Simulation summary

Crystal	Symmetry	Functional	Result
KNaO₆V₂	C2/c, monoclinic	DFT-r2SCAN	ΔE(VB1–VB2) 0.00 eV
Al₄Ge₂RhY₂	I4/mmm, tetragonal	DFT-r2SCAN	Ge 4s orbital occupancy per atom 1.3; DOS-weighted average of E − EF over occupied Ge 4s states -8.89 eV; Ge 4p orbital occupancy per atom 3.0; DOS-weighted average of E − EF over occupied Ge 4p states -3.01 eV
CuMgPd₄	C2/m, monoclinic	DFT-r2SCAN	ħω_p (intraband, unscreened) 5.84 eV; lowest of the three principal unscreened plasma energies 5.53 eV; localized surface plasmon resonance quality factor −ε1/ε2 at 633 nm 0.45; αs (opaque sample) 35 %; T_lum (film thickness 10 nm) 29 %; hyperbolic bandwidth 0.00 eV
Mg2CuGa3	Pmm2	DFT-r2SCAN	Cu-site Vzz 3.62 ×10²¹ V/m²; electric field gradient asymmetry η at the copper nucleus 0.09; Cu quadrupolar coupling magnitude 19.3 MHz; highest-frequency Cu NQR line 9.64 MHz